Computed values

Within r2SCAN+rVV10, the ligand transfer F* + Al(CH3)3 → CH3* + AlF(CH3)2, which hands CH3 to a top Ga atom (originally bonded to 3 F and 2 O) on fluorinated β-Ga₂O₃(010), θ(F) = 11.6 nm⁻² (periodic surface cell, 1.37 nm² in area) (remark: the surface is metastable, as it has a lower form) is found to have a C-Ga distance of the newly formed bond in the product of 1.92 Å.